Formula	Symmetry	Case	Method	Remark	¹⁴N nuclear quadrupole coupling constant [MHz]	Spin-up minus spin-down electron count in the atom's Voronoi cell [electrons]
BN	F-43m	C on N's site next to Mg on B's site, charge +1, spin 1/2, about C1 symmetry, nucleus: N with 3 B at 1.50 to 1.52 Å and 1 Mg at 1.86 Å, 2.91 Å from the atom with the most spin	r2SCAN on HSE06 geometries	probably depends on the cell's size	-2.69	0.057